Simulation summary

Compound  Symmetry  System  Theory  Remark  Substitution energy [eV]
δ-MoN  P6_3mc  Re substitutional on Mo (site 1 of 2), 1 out of 16  PBEsol  -  1.43
ZrNb3C4  R-3m  B substitutional on C (next to 3 Nb and 3 Zr), 1 out of 16  MACE-MPA-0 (machine-learned potential)  -  0.45
Mg3Ni5O8  R-3m  Al substitutional on Ni (site 1 of 3), 1 out of 10  r2SCAN+rVV10  not the ground state; doubtful: it includes the strain energy of another functional's geometry  -3.33
RhPd2Cu9  P4/mmm  Zn substitutional on Pd, 1 out of 8  MACE-MPA-0 (machine-learned potential)  -  0.13
wolframite-type GaTaO4  P2/c  Br substituting for O (next to 2 Ga and 1 Ta), 1 in 16  mBEEF  doubtful: it includes the strain energy of another functional's geometry  6.53
Na3InCl6  R3  Mg substitutional on Na (site 3 of 3), 1 out of 9  N12  doubtful: it includes the strain energy of another functional's geometry  0.74
IrIn3  P4_2/mnm  Ag substitutional on In (8-fold site), 1 out of 24  BEEF-vdW  doubtful: it includes the strain energy of another functional's geometry  -0.09
Bi3Te2S  P-3m1  Br substitutional on S, 1 out of 6  PET-OMAD-S (machine-learned potential)  doubtful: it includes the strain energy of another functional's geometry  -0.48
TiIrCoSi  F-43m  In substituting for Si, 1 in 8  r²SCAN  not the ground state  1.30
AgZn2AlO4  I-42m  Cl substitutional on O, 1 out of 20  r2SCAN+D3(BJ)-ATM  doubtful  2.35
ScInN2  Pm  Ga substitutional on In (site 1 of 3), 1 out of 6  PET-OMat-S (machine-learned potential)  -  -0.36
Sc3VRu4  P4/mmm  La substituting for Sc (14-fold site), 1 in 12  mBEEF  doubtful: it includes the strain energy of another functional's geometry  1.71